Computed values

## the transition state of the gas-phase abstraction RuH2(PF3)4 + H → RuH(PF3)4 + H2, doublet path
ωB97X-D3(BJ) results
imaginary-mode wavenumber (magnitude): 462 cm^-1
Hirshfeld charge of the first reactant fragment: -0.01 e
α minus β electron population on the first reactant's atoms: 0.17

## alpha-quartz SiO2 (P3221), Na-C pair (Na_i–C_O), lowest-energy configuration for each charge state
DFT-HSE06 results
remark: not checked against measurements
lowest principal elastic dipole moment at charge -1 and EF = Ev (positive sign: defect expands the lattice): -0.1 eV
intermediate principal value of the elastic dipole tensor (positive = expansive) for charge state -1, Fermi level at the VBM: 5.5 eV
largest principal value of the elastic dipole tensor in charge state -1 with the Fermi level at the VBM (positive for lattice expansion): 8.8 eV